DFT results

crystal  system  method  remark  calculated center of gravity of the minority-spin in-gap impurity band relative to the valence-band maximum [eV]  calculated lower edge of the minority-spin impurity band in the gap relative to the VBM [eV]  calculated top of the minority-spin in-gap impurity band relative to the VBM [eV]  electron filling of the in-gap impurity band (minority spin) [%]  N site-projected character of the minority-spin impurity band (IB) within the bandgap [%]  in-gap IB weight on the NN atoms of N (minority spin, ↓) [%]
3C-SiC (F-43m) at a substitutional N doping level of 7.6×10²⁰/cm³ (1.56% of Si sites)  without spin-orbit coupling, r2SCAN cell size and shape kept as before doping, periodically spaced neutral dopants, local point group 3m  LAK on r2SCAN geometries  not checked against measurements  0.41  0.23  0.57  100  23  24